According to r2SCAN, Ag<sub>7</sub>IrF<sub>12</sub> (space group No. 2) has an elastic modulus c<sub>24</sub> of -3.3 GPa, an elastic modulus c<sub>25</sub> of 3.5 GPa, an elastic modulus c<sub>26</sub> of -1.6 GPa, an elastic modulus c<sub>34</sub> of 1.0 GPa, an elastic modulus c<sub>35</sub> of 2.6 GPa and an elastic modulus c<sub>36</sub> of 2.7 GPa.
According to r2SCAN+rVV10, KSmSe2 (space group R-3m) has an elastic modulus c<sub>11</sub> of 83.7 GPa, an elastic modulus c<sub>12</sub> of 22.0 GPa, an elastic modulus c<sub>13</sub> of 23.6 GPa, an elastic modulus c<sub>33</sub> of 62.0 GPa, an elastic modulus c<sub>44</sub> of 27.4 GPa and an elastic modulus c<sub>14</sub> of 10.3 GPa.